Computed values

Within r2SCAN, hexagonal zirconium monoarsenide (ZrAs) in P6$_{3}$/mmc, no. 194 (optimized from the NiAs prototype) is found to have a density of states within about 0.2 eV of the Fermi level of 0.542 states/eV per atom and a mean Fermi velocity of 4.604 10⁵ m/s. Within rSCAN, trigonal Sn$_{2}$CdSeTe$_{2}$ in P3m1, no. 156 (cell parameters taken from Sn$_{2}$GeSeTe$_{2}$) (remark: doubtful) is found to have a density of states within about 0.2 eV of the Fermi level of 0.051 states/eV per atom.